| Crystal | Space group | Case | Theory | Remark | Result |
|---|---|---|---|---|---|
| Sn<sub>4</sub>PtS<sub>10</sub> | No. 164 | neutral tin vacancy defect (v<sub>Sn</sub>) (site 2 of 2), periodic cell with 45 atoms | r2SCAN | - | calculated width of the largest electronic gap close to E<sub>F</sub> 0.265 eV; calculated gap between the highest occupied and lowest unoccupied levels 0.265 eV |
| HfTi2V2N5 | I4/mmm | - | MACE-MPA-0 (machine-learned potential) | - | C44 99.81 GPa; ν<sub>H</sub> 0.285; polycrystalline longitudinal elastic wave velocity v<sub>l</sub> 7.477 km s⁻¹; transverse sound velocity v<sub>t</sub> of the polycrystalline aggregate 4.103 km s⁻¹; Debye temperature from elastic constants 636.0 K |
| Ba<sub>2</sub>GaSn<sub>6</sub> | No. 225 | - | PBEsol | without LO-TO splitting | highest phonon wavenumber at q = 0 (without LO–TO splitting) 137 1/cm |
| MnPdS2 | R-3m | - | PBEsol | doubtful: it relaxed to a cell whose proportions differ from the given one's by over 8% | lowest q = 0 optical phonon frequency ν<sub>opt</sub> (minus sign if imaginary) 98.39 1/cm |
| VNi2Zn | P4/mmm | (110) surface, 7.2 Å film | PET-OMat-S (machine-learned potential) | - | surface energy 2.21 J m-2 |
| (11-20)-oriented BaSrTe<sub>2</sub> surface | No. 160 | d<sub>slab</sub> = 11.7 Å | PBEsol | - | electron affinity 2.38 eV |
| Cr<sub>3</sub>N<sub>2</sub> | No. 12 | phosphorus dopant on a nitrogen site (P<sub>N</sub>) (site 2 of 3), substituted fraction x = 1/18 | MS0 | doubtful | maximum site-projected spin moment 2.407 μB |
| KLaS<sub>2</sub> | No. 166 | - | PBEsol+D3(BJ) | doubtful: it includes the strain energy of another functional's geometry | ΔE<sub>f</sub> -2.01 eV/atom |